Relaxed structures from a DFT study of IrH(PF3)4 adsorbed on Ir(111) precovered with 5.6 CO per nm²

They can include metastable forms and reference structures, such as a clean host or a free molecule. Learned potentials proposed many of the starting structures, and made any amorphous part.

A slab (C9F12HIr151O9P4), relaxed in rev-vdW-DF2 with the first 100 atoms held:
186
Lattice="13.643 0 0 -6.8215 11.8152 0 0 0 32.5" pbc="T T F"
Ir 1.364 0.788 6
Ir 4.093 0.788 6
Ir 6.821 0.788 6
Ir 9.55 0.788 6
Ir 12.279 0.788 6
Ir 0 3.151 6
Ir 2.729 3.151 6
Ir 5.457 3.151 6
Ir 8.186 3.151 6
Ir 10.914 3.151 6
Ir -1.364 5.514 6
Ir 1.364 5.514 6
Ir 4.093 5.514 6
Ir 6.822 5.514 6
Ir 9.55 5.514 6
Ir -2.729 7.877 6
Ir 0 7.877 6
Ir 2.729 7.877 6
Ir 5.457 7.877 6
Ir 8.186 7.877 6
Ir -4.093 10.24 6
Ir -1.364 10.24 6
Ir 1.364 10.24 6
Ir 4.093 10.24 6
Ir 6.822 10.24 6
Ir 0 0 8.228
Ir 2.729 0 8.228
Ir 5.457 0 8.228
Ir 8.186 0 8.228
Ir 10.914 0 8.228
Ir -1.364 2.363 8.228
Ir 1.364 2.363 8.228
Ir 4.093 2.363 8.228
Ir 6.822 2.363 8.228
Ir 9.55 2.363 8.228
Ir -2.729 4.726 8.228
Ir 0 4.726 8.228
Ir 2.729 4.726 8.228
Ir 5.457 4.726 8.228
Ir 8.186 4.726 8.228
Ir -4.093 7.089 8.228
Ir -1.364 7.089 8.228
Ir 1.364 7.089 8.228
Ir 4.093 7.089 8.228
Ir 6.821 7.089 8.228
Ir -5.457 9.452 8.228
Ir -2.729 9.452 8.228
Ir 0 9.452 8.228
Ir 2.729 9.452 8.228
Ir 5.457 9.452 8.228
Ir 0 1.575 10.456
Ir 2.729 1.575 10.456
Ir 5.457 1.575 10.456
Ir 8.186 1.575 10.456
Ir 10.914 1.575 10.456
Ir -1.364 3.938 10.456
Ir 1.364 3.938 10.456
Ir 4.093 3.938 10.456
Ir 6.822 3.938 10.456
Ir 9.55 3.938 10.456
Ir -2.729 6.301 10.456
Ir 0 6.301 10.456
Ir 2.729 6.301 10.456
Ir 5.457 6.301 10.456
Ir 8.186 6.301 10.456
Ir -4.093 8.665 10.456
Ir -1.364 8.665 10.456
Ir 1.364 8.665 10.456
Ir 4.093 8.665 10.456
Ir 6.821 8.665 10.456
Ir -5.457 11.027 10.456
Ir -2.729 11.027 10.456
Ir 0 11.027 10.456
Ir 2.729 11.027 10.456
Ir 5.457 11.027 10.456
Ir 1.364 0.788 12.684
Ir 4.093 0.788 12.684
Ir 6.821 0.788 12.684
Ir 9.55 0.788 12.684
Ir 12.279 0.788 12.684
Ir 0 3.151 12.684
Ir 2.729 3.151 12.684
Ir 5.457 3.151 12.684
Ir 8.186 3.151 12.684
Ir 10.914 3.151 12.684
Ir -1.364 5.514 12.684
Ir 1.364 5.514 12.684
Ir 4.093 5.514 12.684
Ir 6.822 5.514 12.684
Ir 9.55 5.514 12.684
Ir -2.729 7.877 12.684
Ir 0 7.877 12.684
Ir 2.729 7.877 12.684
Ir 5.457 7.877 12.684
Ir 8.186 7.877 12.684
Ir -4.093 10.24 12.684
Ir -1.364 10.24 12.684
Ir 1.364 10.24 12.684
Ir 4.093 10.24 12.684
Ir 6.822 10.24 12.684
Ir 5.445 -0.001 14.884
Ir 8.187 -0.001 14.887
Ir -1.357 2.373 14.885
Ir 1.385 2.373 14.926
Ir 4.074 2.374 14.926
Ir 6.816 2.374 14.884
Ir 9.55 2.377 14.887
Ir -0.005 4.729 14.902
Ir 2.73 4.703 14.926
Ir 5.461 4.729 14.901
Ir 8.202 4.733 14.92
Ir 10.899 4.734 14.919
Ir -1.379 7.099 14.919
Ir 1.359 7.078 14.885
Ir 4.104 7.077 14.884
Ir 6.836 7.098 14.92
Ir -2.727 9.435 14.921
Ir -0.012 9.445 14.887
Ir 5.471 9.444 14.888
Ir 8.186 9.435 14.92
Ir 2.73 9.453 14.889
Ir -6.806 11.812 14.884
Ir -4.093 11.81 14.901
Ir 4.093 11.814 14.889
Ir -4.089 7.087 14.987
Ir -1.361 3.899 17.047
Ir 0.036 6.318 17.047
Ir 8.173 1.544 17.056
Ir 10.924 1.544 17.054
Ir -0.033 1.554 17.061
Ir 5.486 1.559 17.062
Ir 6.813 3.898 17.051
Ir 2.73 6.341 17.061
Ir 5.423 6.316 17.052
Ir 1.396 8.671 17.054
Ir 4.06 8.672 17.055
Ir 2.727 11.028 17.092
Ir -5.487 11.05 17.052
Ir -2.698 11.055 17.051
Ir 0.021 11.054 17.055
Ir 5.435 11.052 17.055
Ir 2.728 1.536 17.305
Ir 9.546 3.869 17.285
Ir 1.327 3.96 17.294
Ir 4.126 3.959 17.305
Ir -2.689 6.279 17.279
Ir 8.145 6.279 17.271
Ir -4.094 8.711 17.271
Ir -1.307 8.703 17.285
Ir 6.761 8.699 17.283
C 2.727 1.304 19.136
C 9.548 3.672 19.121
C 1.133 4.074 19.127
C 4.327 4.078 19.136
C -2.451 6.141 19.108
C 7.921 6.146 19.104
C -1.134 8.797 19.121
C 6.594 8.793 19.121
C -4.09 8.973 19.104
H 2.7 11.026 19.653
O 7.784 6.066 20.25
O -4.09 9.133 20.249
O 2.726 1.156 20.283
O 9.547 3.591 20.273
O 1.009 4.146 20.275
O 4.455 4.154 20.283
O -2.307 6.057 20.252
O -1.064 8.838 20.273
O 6.526 8.83 20.273
F 7.534 1.728 20.403
F 11.518 1.693 20.357
F 1.553 8.034 20.384
F 3.896 8.067 20.387
F -0.459 11.515 20.35
F 5.87 11.481 20.43
P 7.589 0.325 21.123
P 11.443 0.323 21.137
P 2.713 8.801 21.131
Ir 2.693 11.026 21.319
F 6.836 0.726 22.449
F 12.155 0.781 22.466
F 2.723 7.952 22.459
P 2.678 11.027 23.577
F 9.491 0.589 24.324
F 1.483 10.337 24.318
F 3.866 10.343 24.335
